Simulation summary

r2SCAN+rVV10 run on Mo(110), with half a layer of O in threefold hollows (2×1), after adsorbing 7.2 Cl per nm², 1.12 nm² cell (remark: a rebuilt layer, which a real surface needn't reach; this method missed its lab check on level shifts) finished: vacuum level relative to the Fermi level = 5.21 eV, ΔΦ relative to the unmodified surface = 0.04 eV
r2SCAN+rVV10 run on initially bare Ru(0001), after adsorbing 1.3 F per nm², 0.76 nm² cell (remark: this method missed its lab check on level shifts) finished: vacuum level relative to the Fermi level = 5.26 eV, ΔΦ relative to the unmodified surface = 0.18 eV